DFT results

We ran r²SCAN+rVV10 shifted to the HSE06 gap on K2SrNpSe4 (potassium strontium neptunium selenide) in #10 and found that its calculated onset energy in excess of the band gap E_g is 0.14 eV, its photon energy hν at the 10 per micron onset of direct absorption is 2.60 eV, its direct-transition absorption coefficient α(589 nm) is 0.00 per μm and its ideal solar cell efficiency for a 0.5 μm thick absorber with direct absorption only is 15.4 %.
When the Ca-Ag-Ga compound Ca2AgGa3 in #69 is calculated with r²SCAN, the spectral extent of optical hyperbolicity is 0.00 eV and the average interband dielectric loss factor ε″ over the 800–2500 nm band is 25.
When Ca2InGaF8 (calcium indium gallium fluoride) in #10 is calculated with r²SCAN, the pressure coefficient of the band gap dE_g/dP is -165 meV/GPa, the calculated band gap volume deformation potential is 8.37 eV and the bulk modulus −V(∂P/∂V) is 50.6 GPa.
When body-centered tetragonal ErRh4B4 is calculated with r²SCAN, the average Bader charge of Er is 1.78 e, the average Bader charge of Rh is -0.33 e and the average Bader charge of B is -0.11 e.
When MgFe2Rh3 in P4/mmm is calculated with r²SCAN, the elastic shear modulus is 98.0 GPa, the Young's modulus of elasticity is 248 GPa, the Poisson's ratio σ is 0.27, the volumetric mass density is 8.86 g/cm^3, the bulk modulus −V(∂P/∂V) is 176 GPa and the universal elastic anisotropy index is 0.10.
We ran r²SCAN on Ce2InGe2 (cerium indium germanide) in #127 and found that its net magnetic moment μ is 0.00 μB per atom.
When BaPdGeSi2 in #107 is calculated with r²SCAN, the calculated E_gap is 0.00 eV.
We ran r²SCAN on Ca3Rh4P4 (calcium rhodium phosphide) in #217 and found that its average Bader charge of Ca is 1.40 e, its average Bader charge of Rh is -0.47 e and its average Bader charge of P is -0.58 e.
When Li2RhGe2 in R-3m is calculated with r²SCAN, the main component V_zz of the EFG tensor at Ge is 11.0 ×10²¹ V/m², the (V_xx − V_yy)/V_zz at the Ge site is 0.00, the magnitude of C_Q(Ge) is 52.3 MHz and the highest-frequency Ge NQR line is 8.71 MHz.
When LaNi3PdB (lanthanum nickel palladium boride) in #191 is calculated with r²SCAN, the average interband dielectric loss factor ε″ over the 800–2500 nm band is 36.
We ran r²SCAN on molybdomenite (PbSeO3) and found that its ratio of bulk to shear moduli (K/G) is 3.35, its P-wave velocity V_P is 3.01 km s⁻¹, its transverse sound velocity is 1.39 km s⁻¹, its mean acoustic wave velocity is 1.57 km s⁻¹, its Θ_D is 186 K and its minimal lattice thermal conductivity (k_min) is 0.51 W m-1 K-1.
We ran r²SCAN on Fe2SbSe3 in #6 and found that its average volume per atom is 20.3 Å^3/atom.